Computed values

When a C atom (in C13H17Hf; bonded to 3 H and C; one of 2 alike) of the adsorbed product of the step O-H* + Hf(MeCp)2Me(OMe) → O-Hf(MeCp)2Me* + MeOH on α-cristobalite SiO2(101) with 4.9 single silanols per nm² (coverage 0.61 per nm²) is calculated with r²SCAN on r²SCAN+rVV10 geometries (remark: the product may have lower forms), the Q_Bader of C (ground state) is -0.01 e, the final-state partial charge on C from Bader analysis, including the charge of the core hole is -1.15 e, the adsorbate's uptake of Bader electrons in response to core ionisation (overstates the charge transfer) is 0.05 and the difference between the highest and lowest initial-state C 1s shifts of like atoms is 0.35 eV.